Calculated properties

K2NaVO8 in I-42m was studied in DFT-r2SCAN (remark: doubtful: the cell and its end members may not have kept one structure), where its energy of mixing from K3VO8 and Na3VO8 in the I-42m structure equals 25.06 meV/atom.